Simulation summary

Task: estimate the DFT (r2SCAN) result for ordered Mg0.5Cd0.5S in C2/m.
Answer: nearest neighbours (Mg–S) 2.49 Å and nearest neighbours (Cd–S) 2.53 Å

Q: What does DFT (r2SCAN) give for Y5Fe2Ag2 intermetallic in Cmce?
A: The nearest neighbours (Fe–Fe) is 2.22 Å, the nearest neighbours (Y–Fe) is 2.98 Å and the nearest neighbours (Y–Ag) is 3.02 Å.

Task: estimate the DFT (r2SCAN) result for La2Pt3AgSn4 in P-4m2.
Answer: nearest neighbours (Pt–Sn) 2.62 Å, nearest neighbours (Ag–Sn) 2.72 Å and nearest neighbours (La–Sn) 3.48 Å

Task: estimate the DFT (r2SCAN) result for BaPtPuS3 (barium platinum plutonium sulfide) in Cmcm.
Answer: nearest neighbours (Pt–S) 2.42 Å, nearest neighbours (Pu–S) 2.72 Å and nearest neighbours (Ba–S) 3.12 Å

Task: estimate the r2SCAN+rVV10 result for Rb2CoFeSe4 in Fddd.
Answer: nearest neighbours (Co–Se) 2.33 Å, nearest neighbours (Fe–Se) 2.34 Å and nearest neighbours (Rb–Se) 3.51 Å

Q: What does r2SCAN+U give for Ba3YMo2O9 in C2/m?
A: The nearest neighbours (Mo–O) is 1.93 Å, the nearest neighbours (Y–O) is 2.21 Å and the nearest neighbours (Ba–O) is 2.75 Å.

Q: What does DFT (r2SCAN) give for Y3CoNi3 intermetallic in C2/m?
A: The nearest neighbours (Co–Ni) is 2.28 Å, the nearest neighbours (Ni–Ni) is 2.36 Å, the nearest neighbours (Y–Ni) is 2.84 Å and the nearest neighbours (Y–Co) is 2.89 Å.

Task: estimate the DFT (r2SCAN) result for Hf5Mn4Fe intermetallic in P4/mmm.
Answer: nearest neighbours (Hf–Fe) 2.72 Å and nearest neighbours (Hf–Mn) 2.82 Å

Q: What does DFT (r2SCAN) give for ZrTiCoIr in F-43m?
A: The nearest neighbours (Ti–Co) is 2.74 Å, the nearest neighbours (Zr–Co) is 2.74 Å and the nearest neighbours (Zr–Ir) is 2.74 Å.

Task: estimate the DFT (r2SCAN) result for CeRuSnH2 (cerium ruthenium tin hydride) in P63/mmc.
Answer: nearest neighbours (Ru–H) 1.72 Å, nearest neighbours (Sn–H) 2.60 Å and nearest neighbours (Ce–H) 2.65 Å

Q: What does r2SCAN+rVV10 give for BaMnP (barium manganese phosphide) in P4/nmm?
A: The nearest neighbours (Mn–P) is 2.45 Å and the nearest neighbours (Ba–P) is 3.29 Å.

Q: What does DFT (r2SCAN) give for Fe2SnP (iron tin phosphide) in Pmmn?
A: The nearest neighbours (Fe–P) is 2.22 Å and the nearest neighbours (Fe–Sn) is 2.73 Å.

Task: estimate the DFT (r2SCAN) result for ordered SrPd2Sn1.5Si0.5 in P-4m2.
Answer: nearest neighbours (Pd–Si) 2.60 Å, nearest neighbours (Pd–Sn) 2.60 Å and nearest neighbours (Sr–Sn) 3.47 Å

Q: What does DFT (r2SCAN) give for Na2ZnAlF7 in Imma?
A: The nearest neighbours (Al–F) is 1.80 Å, the nearest neighbours (Zn–F) is 1.99 Å and the nearest neighbours (Na–F) is 2.21 Å.

Task: estimate the DFT (r2SCAN) result for Ac2Ta2O7Cl2 in C2/m.
Answer: nearest neighbours (Ta–O) 1.92 Å, nearest neighbours (Ac–O) 2.60 Å and nearest neighbours (Ac–Cl) 2.96 Å

Task: estimate the DFT (r2SCAN) result for Sc3Pd4Cd in R-3m.
Answer: nearest neighbours (Sc–Pd) 2.71 Å and nearest neighbours (Pd–Cd) 2.88 Å

Q: What does DFT (r2SCAN) give for ScAgSb2 (scandium silver antimonide) in P4/nmm?
A: The nearest neighbours (Ag–Sb) is 2.89 Å, the nearest neighbours (Sb–Sb) is 2.96 Å and the nearest neighbours (Sc–Sb) is 3.08 Å.

Q: What does r2SCAN+U give for Rb2NpI2Cl4 in I4/mmm?
A: The nearest neighbours (Np–Cl) is 2.59 Å, the nearest neighbours (Np–I) is 3.02 Å and the nearest neighbours (Rb–I) is 3.86 Å.

Q: What does DFT (r2SCAN) give for YMg2Pd4Zn intermetallic in R-3m?
A: The nearest neighbours (Pd–Zn) is 2.55 Å, the nearest neighbours (Mg–Pd) is 2.65 Å and the nearest neighbours (Y–Pd) is 2.90 Å.

Q: What does DFT (r2SCAN) give for Y2Pd6Si (yttrium palladium silicide) in Fm-3m?
A: The nearest neighbours (Pd–Si) is 2.32 Å and the nearest neighbours (Y–Pd) is 3.04 Å.

Q: What does DFT (r2SCAN) give for La2MgIr2 intermetallic in Immm?
A: The nearest neighbours (Mg–Ir) is 2.71 Å and the nearest neighbours (La–Ir) is 3.08 Å.

Q: What does r2SCAN+U give for Mg14CoCrO16 (magnesium cobalt chromium oxide) in P4/mmm?
A: The nearest neighbours (Mg–O) is 2.01 Å, the nearest neighbours (Cr–O) is 2.06 Å and the nearest neighbours (Co–O) is 2.11 Å.

Task: estimate the r2SCAN+U result for Rb2CdNiF6 (rubidium cadmium nickel fluoride) in Fm-3m.
Answer: nearest neighbours (Ni–F) 2.02 Å, nearest neighbours (Cd–F) 2.22 Å and nearest neighbours (Rb–F) 3.00 Å

Task: estimate the DFT (r2SCAN) result for CeMgPN in R-3m.
Answer: nearest neighbours (Ce–N) 2.21 Å and nearest neighbours (Mg–P) 2.48 Å